Calculated properties

## LiCaGaN2 (P21/c), Co substituting for Li, 12.5% Co
PBEsol results
net spin magnetization integrated over the cell: 2 μB
maximum local spin moment: 1.588 μB

## CrRh<sub>2</sub>Sn (No. 123)
r²SCAN results
electronic density of states near the Fermi level (within about 0.4 eV): 0.570 states/eV per atom
spin polarization near the Fermi level: 57.24 %
maximum local spin moment: 3.516 μB

## PtSe2Br2 (C2/m)
rVV10 results
calculated energy gap: 0.66 eV

## La5NS4 (I4/mmm)
PBEsol results
remark: without LO-TO splitting
highest phonon wavenumber at q = 0 (without LO–TO splitting): 303 cm-1

## CaV2O6 (C2/c), (001) surface, 11.1 Å film
r2SCAN+D3(BJ) results
calculated energy gap: 3.03 eV

## PdAu<sub>4</sub>In, slab model of the (100) surface, thickness t ≈ 9 Å (ordered-cell indices), Cu substitution at the outermost Au sites
PBEsol results
remark: doubtful
electronic density of states near the Fermi level (within about 0.2 eV): 0.500 states/eV per atom

## D019 Ni<sub>3</sub>Sn, tin-site bismuth (Bi<sub>Sn</sub>), on 1 of 6 sublattice sites
LDA results
remark: doubtful: the average over energy may be far from the value at the Fermi level itself, and can even change the other way
electronic density of states near the Fermi level (within about 0.4 eV): 0.860 states/eV per atom

## Sc<sub>6</sub>Cu<sub>5</sub>Zn (No. 65), scandium-site tungsten (W<sub>Sc</sub>) (next to 7 Cu, 6 Sc and 1 Zn), on 1 of 18 sublattice sites
HSE06 results
ΔE<sub>sub</sub>: 2.72 eV

## In<sub>6</sub>As<sub>5</sub>Sb (No. 5), indium-site lead (Pb<sub>In</sub>) (next to 4 As), on 1 of 24 sublattice sites
HSE06 results
remark: doubtful: it includes the strain energy of another functional's geometry
ΔE<sub>sub</sub>: 1.17 eV

## rhombohedral La<sub>2</sub>CoMnO<sub>6</sub>, (11-20) face, film 8.2 angstroms in thickness
SevenNet-0 (machine-learned potential) results
surface energy per unit area: 0.79 J/m^2

## In3Al2AsSb4 (C2)
PBEsol results
isotropic shear modulus μ (Hill approximation): 25.17 GPa
isotropic Young's modulus in the Voigt–Reuss–Hill (VRH) scheme: 64.60 GPa
VRH Poisson's ratio: 0.283
theoretical Vickers hardness (H<sub>v</sub>, empirical model): 3.801 GPa
longitudinal sound velocity v<sub>l</sub> (polycrystalline): 4.011 km s⁻¹

## La<sub>5</sub>AgZn<sub>4</sub>, slab model of the (110) surface, around 8 angstroms thick, outermost silver swapped out for copper
HSE06 results
work function φ: 3.07 eV

## Pb<sub>5</sub>SnS<sub>5</sub>Te (No. 8)
rev-vdW-DF2 results
calculated largest energy gap near the Fermi level: 0.961 eV
calculated energy of the lowest unoccupied state relative to the highest occupied state: 0.961 eV

## CaZnPH (No. 166)
PBEsol results
calculated largest energy gap near the Fermi level: 0.538 eV
calculated energy of the lowest unoccupied state relative to the highest occupied state: 0.538 eV

## TaIr<sub>5</sub>Al<sub>4</sub> (No. 123), neutral tantalum-on-aluminum antisite (Ta<sub>Al</sub>) (site 1 of 2), 40-atom supercell, elemental reference states
r²SCAN results
remark: doubtful
formation energy E<sub>f</sub>: 1.40 eV

## Rb<sub>2</sub>TeBr<sub>4</sub>I<sub>2</sub> (No. 87)
PBEsol results
elastic Debye temperature θ<sub>D</sub>: 102.0 K